Computed values

Crystal	Space group	System	Method	Remark	Result
sulfur-vacancy–chlorine complex near the interface of amorphous-HfO2-capped monolayer WS2	-	defect depth 1.5 Å from interface 1, host monolayer WS2	HISS	one site in one model; a metastable level in HSE06; includes a wider rearrangement of the stack; the same calculation in HSE06 missed its lab check	CTL (+1/0) referenced to the VBM of single-layer WS2 1.62 eV
amorphous GeO2 network	-	one HF molecule, guest at the saddle point, in the migration bottleneck of one glass model, centred 1.33 Å from the nearest atom before gas insertion, tightest contact H to O 1.31 Å	r2SCAN+rVV10	a learned potential made the glass; the gas reacts beyond the saddle; one of the path's saddles is unconfirmed, so the barrier may be too low	net charge of the molecule from Bader analysis -0.04 e; intramolecular bond distance 1.041 angstrom; maximum host-atom displacement 1.20 angstrom; deformation energy of the glass 1.10 eV
pristine Ir(111)	-	surface Ir atom (bonded to 9 Ir, and to C of the adsorbate; 0.1 Å above the adsorbate-free surface's top heavy atom; one of 2 alike) beside intact adsorbed CoCp2, coverage 0.98 × 10¹⁴ cm⁻²	PBEsol ΔSCF on r2SCAN+rVV10 geometries	its lab check passed, but had no case like this; partly dissociated, with a bond stretched by over 18%; may be in another magnetic state	Ir 4f7/2 BE (vs. E_F, one-point calibration to experiment) 60.45 eV; E_B(Ir 4f7/2) − E_B(substrate Ir 4f7/2) -0.36 eV
bixbyite In2O3	Ia-3	Os on In's site, charge +3, spin 1, on the In site with 6 O at a mean 2.19 Å, about C2 symmetry	HSE06	-	sum of In atomic spin populations 0.05 electrons; sum of O atomic spin populations 0.65 electrons; sum of Os atomic spin populations 1.31 electrons
gas-phase dissociation Ir(iPr-amd)(C2H4)⁻ → Ir(iPr-amd)⁻ (rearranged) + C2H4	-	iPr-amd: N,N'-diisopropylacetamidinato	ωB97M-V//ωB97X-D3(BJ)	not checked against measurements; includes a large, rough spin-orbit shift; a ground state's spin is unsure	fragmentation energy at 0 K 2.88 eV
the reaction Ti(cyclo[CCHCHCHCH])Cl3* → TiCl3* + cyclo[CCHCHCHCH]* on Si/Ti-terminated Ti5Si3(0001)	-	-	RPBE//rev-vdW-DF2	a bond is so stretched that an adsorbate may be little more than its pieces; the program warned about an electronic state	activation energy from the adsorbed reactant 0.25 eV
hydroxylated wurtzite ZnO(0001), OH_br density = 5.6 nm⁻² (br = bridging)	-	reaction O-ZnEt* + O → O-ZnO* + Et (ligand's substitution by a radical; following O-H* + ZnEt2 → O-ZnEt* + C2H6; the grafted Zn is bonded to one O and one OH of the surface), 1.08 nm² simulation cell	RPBE//r2SCAN+rVV10	not checked against measurements; other bonds change too; the polar slab has an unscreened field	energy change on going from the separated reactants to the separated products -1.54 eV
gas-phase ion-pair formation e⁻ + triaz → CH3CHNNNCH(CH3)2⁺ + CH3⁻ + e⁻	-	parent molecule: the neutral radical of the 1,3-diisopropyltriazenido ligand	CCSD(T)//ωB97X-D3(BJ)	not checked against measurements	thermodynamic threshold energy at 0 K 9.26 eV
ZB ZnO containing lanthanum dopants on 8.33% of cation sites and compensating cation vacancies at a site fraction of 4.17%	-	cell and ions relaxed to zero stress, single Zn42La4O48 SQS cell	HSE06 on r2SCAN+rVV10 geometries	this method missed its lab check	calculated E_g (counting any defect levels) 2.78 eV
Pd on Ta's site in amorphous Cu50Ta50	-	mean over sites	r2SCAN	this method missed its lab check; a learned potential made the glass; only 2 sites gave a value; sites were chosen for an easy hop of the host's atom	vacancy-assisted diffusion activation energy measured from the Ta self-diffusion value (difference of migration barriers, less the binding to the vacancy) 0.36 eV
SiC	P63mc	C-site P at the C-core 90° partial (Shockley type, basal plane), 4H polytype, Burgers vector 1/3⟨1-100⟩, line along ⟨11-20⟩, glide plane (0001), core structure: glide set, with the double-period reconstruction, one defect per 12.3 Å of line	HSE06 on r2SCAN geometries	not checked against measurements	stable q (core site, E_F − E_V = E_g/2) 1 e; lowest-formation-energy charge state in the bulk crystal, E_F at midgap 1 e; charge transition level ε(+1/-1) at the dislocation core, relative to the bulk VBM 2.66 eV
OsAl	Pm-3m	chemical (antisite) disorder, chemical long-range order 0.00 (1 ordered, 0 random), started with aligned moments, no lattice vibrations, averaged over all directions, both spin channels combined as parallel resistors	PBEsol + Kubo-Greenwood	not checked against measurements; run without spin, though such a defect may be magnetic; the lattice partly rebuilt itself on relaxing; a cell changed shape, which a film might not allow; relaxed without spin	residual electrical resistivity 193 μΩ·cm
wurtzite GaN	P63mc	Mn incorporated on the Ga sublattice complexed with the Be interstitial (Mn_{Ga}–Be_{i}), charge +1, spin 5/2, about Cs symmetry, nucleus: Ga with 4 N at 1.91 to 2.00 Å and 1 Be at 2.61 Å, 3.49 Å from the atom with the most spin, mean of 2 alike	HSE06	the isotropic part lacks core polarization	principal value of A(⁶⁹Ga) closest to zero 5.27 MHz; intermediate-magnitude principal value of the ⁶⁹Ga hyperfine tensor 5.70 MHz; largest-magnitude principal value of the ⁶⁹Ga hyperfine tensor 7.31 MHz
3C-GaP	-	interstitial P (P_{i}), overall spin moment 0 μB when the defect charge is +1, 1 μB when it is 0, metastable arrangement when it is +1	HISS	such barriers missed their lab check, and real ones can be far lower	classical hole capture barrier at charge 0 from the configuration coordinate diagram 0.11 eV; activation barrier for capture of a hole at charge 0, Marcus model 0.05 eV
Nb3Al	Pm-3n	self-supporting film (orientation (100), thickness 1.5 nm), 11 atomic layers thick, two Al/Nb-terminated surfaces, T = 300 K, current parallel to the more resistive in-plane <100> axis	PBEsol + non-self-consistent spin-orbit coupling on rescaled r2SCAN geometries	not checked against measurements; functionals differ widely on its moments	Sharvin conductance per unit width with E_F shifted by -0.2 eV 7.99 G₀/nm; Sharvin conductance per unit width with E_F shifted by -0.1 eV 7.47 G₀/nm; Sharvin conductance per unit width with E_F shifted by +0.1 eV 6.74 G₀/nm; Sharvin conductance per unit width with E_F shifted by +0.2 eV 6.67 G₀/nm
cubic rocksalt (B1) Al0.75Sc0.25N with magnesium and hafnium substituting 4.17% and 4.17% of the cations, respectively	-	cell and ions relaxed to zero stress, single Al32Sc12Hf2Mg2N48 SQS cell	PBEsol	the same calculation in r2SCAN+rVV10 missed its lab check	ΔE vs. wurtzite (B4) 43.1 meV per formula unit